DFT results

a-Si3N4 with an areal density of 4.3 per nm² for NH2 and 4.3 per nm² for NH, diethyl sulfide adsorbed, 1.16 nm² surface unit cell
functional: transition-state theory on ωB97M-V//r2SCAN+rVV10
remark: not checked against measurements; one patch of a glass that a learned potential made; the slab has a lower form
Arrhenius activation energy of molecular desorption (250 °C): 0.60 eV
log10 of the rate constant of molecular desorption in s⁻¹ (150 °C): 9.1
log10 of the rate constant of molecular desorption in s⁻¹ (250 °C): 10.5
log10 of the rate constant of molecular desorption in s⁻¹ (350 °C): 11.4
log10 of the rate constant of molecular desorption in s⁻¹ (450 °C): 12.0

Cu2O(100) with 5.6×10¹⁴ cm⁻² bridging OH (copper native oxide model), pentakis(dimethylamido)tantalum adsorbed, 1.43 nm² surface unit cell
functional: transition-state theory on optB88-vdW//r2SCAN+rVV10
remark: not checked against measurements
Arrhenius activation energy of molecular desorption (250 °C): 1.14 eV
log10 of the rate constant of molecular desorption in s⁻¹ (150 °C): 5.2
log10 of the rate constant of molecular desorption in s⁻¹ (250 °C): 7.9
log10 of the rate constant of molecular desorption in s⁻¹ (350 °C): 9.6
log10 of the rate constant of molecular desorption in s⁻¹ (450 °C): 10.8

a-Al2O3 with a surface OH coverage of 7.2 per nm², MoO2Cl2 adsorbed on a full inhibitor layer of bis(dimethylamino)dimethylsilane (bound by SiMe2(NMe2)2 + H* → SiC4H12N* + C2H7N; 1.8 per nm²), 1.11 nm² surface unit cell
functional: transition-state theory on optB88-vdW//r2SCAN+rVV10
remark: not checked against measurements; one patch of a glass that a learned potential made; the slab has a lower form; with estimated vibrations
Arrhenius activation energy of molecular desorption (400 °C): 1.44 eV
log10 of the rate constant of molecular desorption in s⁻¹ (250 °C): 3.9
log10 of the rate constant of molecular desorption in s⁻¹ (400 °C): 7.0
log10 of the rate constant of molecular desorption in s⁻¹ (550 °C): 9.0

a-SiO2 with a surface OH coverage of 4.1 per nm², HfI4 adsorbed on a full inhibitor layer of bis(dimethylamino)dimethylsilane (bound by SiMe2(NMe2)2 + H* → SiC4H12N* + C2H7N; 2.1 per nm²), less one molecule per cell,, 1.45 nm² surface unit cell
functional: transition-state theory on optB88-vdW//r2SCAN+rVV10
remark: not checked against measurements; one patch of a glass that a learned potential made; the reference layer relaxed to a lower form; the slab has a lower form; with estimated vibrations
Arrhenius activation energy of molecular desorption (250 °C): 0.84 eV
log10 of the rate constant of molecular desorption in s⁻¹ (150 °C): 8.4
log10 of the rate constant of molecular desorption in s⁻¹ (250 °C): 10.3
log10 of the rate constant of molecular desorption in s⁻¹ (350 °C): 11.6

clean W(110), bis(cyclopentadienyl)dimethylhafnium adsorbed on a full inhibitor layer of aniline (bound by aniline → C6H6N* + ½ H2; 2.0 per nm²), less one molecule per cell,, 1.48 nm² surface unit cell
functional: transition-state theory on r2SCAN+rVV10
remark: not checked against measurements; with estimated vibrations
Arrhenius activation energy of molecular desorption (250 °C): 2.01 eV
log10 of the prefactor of molecular desorption in s⁻¹ (250 °C): 20.3
log10 of the rate constant of molecular desorption in s⁻¹ (150 °C): -3.6
log10 of the rate constant of molecular desorption in s⁻¹ (250 °C): 1.0
log10 of the rate constant of molecular desorption in s⁻¹ (350 °C): 4.1

a-Ta2O5 with a surface OH coverage of 4.7 per nm², tricarbonyl(trimethylenemethane)ruthenium adsorbed on a full inhibitor layer of aniline (bound by aniline + OH* → C6H6N* + H2O; 3.9 per nm²), less one molecule per cell,, 1.27 nm² surface unit cell
functional: transition-state theory on r2SCAN+rVV10
remark: not checked against measurements; one patch of a glass that a learned potential made; the slab has a lower form; with estimated vibrations
Arrhenius activation energy of molecular desorption (250 °C): 0.52 eV
log10 of the prefactor of molecular desorption in s⁻¹ (250 °C): 17.6
log10 of the rate constant of molecular desorption in s⁻¹ (150 °C): 11.3
log10 of the rate constant of molecular desorption in s⁻¹ (250 °C): 12.5

clean Cu(111), HfCl4 adsorbed on a full inhibitor layer of acetic acid (bound by AcOH → C2H3O2* + ½ H2; 6.7 per nm²), 1.48 nm² surface unit cell
functional: transition-state theory on rev-vdW-DF2//r2SCAN+rVV10
remark: not checked against measurements; the inhibitors move aside, over an unknown barrier; with estimated vibrations
Arrhenius activation energy of molecular desorption (250 °C): 0.65 eV
log10 of the rate constant of molecular desorption in s⁻¹ (150 °C): 8.2
log10 of the rate constant of molecular desorption in s⁻¹ (250 °C): 9.7
log10 of the rate constant of molecular desorption in s⁻¹ (350 °C): 10.7

bare TiN(100) slab, tricarbonyl(trimethylenemethane)ruthenium adsorbed on a full inhibitor layer of acetic acid (bound by AcOH → C2H3O2* + ½ H2; 5.6 per nm²), less one molecule per cell,, 1.78 nm² surface unit cell
functional: transition-state theory on rev-vdW-DF2//r2SCAN+rVV10
remark: not checked against measurements; with estimated vibrations
Arrhenius activation energy of molecular desorption (250 °C): 0.77 eV
log10 of the rate constant of molecular desorption in s⁻¹ (150 °C): 8.3
log10 of the rate constant of molecular desorption in s⁻¹ (250 °C): 10.1
log10 of the rate constant of molecular desorption in s⁻¹ (350 °C): 11.3

a-HfO2 with a surface OH coverage of 6.7 per nm², bis(ethylcyclopentadienyl)ruthenium adsorbed on a full inhibitor layer of butylphosphonic acid (bound by BuPO3H2 + OH* → PC4H10O3* + H2O; 3.3 per nm²), 1.19 nm² surface unit cell
functional: transition-state theory on r2SCAN+rVV10
remark: not checked against measurements; one patch of a glass that a learned potential made; with estimated vibrations
Arrhenius activation energy of molecular desorption (250 °C): 0.68 eV
log10 of the prefactor of molecular desorption in s⁻¹ (250 °C): 18.2
log10 of the rate constant of molecular desorption in s⁻¹ (150 °C): 10.2
log10 of the rate constant of molecular desorption in s⁻¹ (250 °C): 11.7
log10 of the rate constant of molecular desorption in s⁻¹ (350 °C): 12.8

hydroxylated monoclinic ZrO2(-111), with 4.5 bridging OH per nm², RuO4 adsorbed, 1.33 nm² cell
functional: transition-state theory on optB88-vdW//r2SCAN+rVV10
remark: not checked against measurements; includes a rearrangement of the surface
Arrhenius activation energy of molecular desorption (250 °C): 1.13 eV
log10 of the rate constant of molecular desorption in s⁻¹ (150 °C): 3.9
log10 of the rate constant of molecular desorption in s⁻¹ (250 °C): 6.5
log10 of the rate constant of molecular desorption in s⁻¹ (350 °C): 8.2
log10 of the rate constant of molecular desorption in s⁻¹ (450 °C): 9.4

clean Mo(110), bis(ethylbenzene)molybdenum adsorbed on a full inhibitor layer of bis(dimethylamino)dimethylsilane (bound by SiMe2(NMe2)2 → SiC6H17N2* + ½ H2; 2.0 per nm²), 1.54 nm² surface unit cell
functional: transition-state theory on rev-vdW-DF2//r2SCAN+rVV10
remark: not checked against measurements; a structure isn't fully relaxed; with estimated vibrations
Arrhenius activation energy of molecular desorption (250 °C): 0.62 eV
log10 of the rate constant of molecular desorption in s⁻¹ (150 °C): 11.0
log10 of the rate constant of molecular desorption in s⁻¹ (250 °C): 12.5

bare TiSi2 (C54) (001), acetylacetone (enol) adsorbed, 1.57 nm² surface unit cell
functional: transition-state theory on rev-vdW-DF2//r2SCAN+rVV10
remark: not checked against measurements; the slab has a lower form
Arrhenius activation energy of molecular desorption (250 °C): 2.22 eV
log10 of the rate constant of molecular desorption in s⁻¹ (150 °C): -7.6
log10 of the rate constant of molecular desorption in s⁻¹ (250 °C): -2.5
log10 of the rate constant of molecular desorption in s⁻¹ (350 °C): 0.9
log10 of the rate constant of molecular desorption in s⁻¹ (450 °C): 3.3

AlN(0001), with NH2 on three in four of the top Al atoms and NH3 on the rest, aniline adsorbed, 1.00 nm² cell
functional: transition-state theory on rev-vdW-DF2//r2SCAN+rVV10
remark: not checked against measurements; the polar slab has an unscreened field
Arrhenius activation energy of molecular desorption (250 °C): 0.45 eV
log10 of the rate constant of molecular desorption in s⁻¹ (150 °C): 11.2
log10 of the rate constant of molecular desorption in s⁻¹ (250 °C): 12.3
log10 of the rate constant of molecular desorption in s⁻¹ (350 °C): 13.0

amorphous WO3 with 4.1 OH per nm² (a model of tungsten's native oxide), MoO2Cl2 adsorbed on a full inhibitor layer of bis(dimethylamino)dimethylsilane (bound by SiMe2(NMe2)2 + 2 H* → SiC4H13N* + C2H7N; 2.0 per nm²), 1.46 nm² cell
functional: transition-state theory on HSE06-D3(BJ)//r2SCAN+rVV10
remark: not checked against measurements; one patch of a glass that a learned potential made; other bonds change too; with estimated vibrations
Arrhenius activation energy of molecular desorption (400 °C): 0.87 eV
log10 of the rate constant of molecular desorption in s⁻¹ (250 °C): 9.3
log10 of the rate constant of molecular desorption in s⁻¹ (400 °C): 11.2
log10 of the rate constant of molecular desorption in s⁻¹ (550 °C): 12.4

clean Ru(0001), HfCl4 adsorbed on a full inhibitor layer of trichloro(propyl)silane (bound by Si(nPr)Cl3 → SiC3H7Cl* + 2 Cl*; 1.3 per nm²), less one molecule per cell,, 1.57 nm² surface unit cell
functional: transition-state theory on r2SCAN+rVV10
remark: not checked against measurements; with estimated vibrations
Arrhenius activation energy of molecular desorption (250 °C): 2.94 eV
log10 of the prefactor of molecular desorption in s⁻¹ (250 °C): 17.6
log10 of the rate constant of molecular desorption in s⁻¹ (150 °C): -17.4
log10 of the rate constant of molecular desorption in s⁻¹ (250 °C): -10.7
log10 of the rate constant of molecular desorption in s⁻¹ (350 °C): -6.2